{"formula": "β-silicon nitride", "sg": "P63/m", "case": "O atom occupying a N lattice site (site 2 of 2), sublattice concentration 1/16", "xc": "DFT-PBE", "ΔE_sub [eV]": 1.03}
{"formula": "tetragonal AlGaP2", "sg": "P-4m2", "case": "Ge atom occupying an Al lattice site, sublattice concentration 1/8", "xc": "r2SCAN+D3(BJ)", "ΔE_sub [eV]": 2.42}
{"formula": "tetragonal Al2Ru2LaB", "sg": "P4/mmm", "case": "Co atom occupying a Ru lattice site, sublattice concentration 1/8", "xc": "DFT-PBE", "remark": "doubtful: it includes the strain energy of another functional's geometry", "ΔE_sub [eV]": 0.63}
{"formula": "cubic Ir7Sc4Si6", "sg": "Im-3m", "case": "Sb atom occupying a Si lattice site, sublattice concentration 1/12", "xc": "PW91", "remark": "doubtful: it includes the strain energy of another functional's geometry", "ΔE_sub [eV]": 1.03}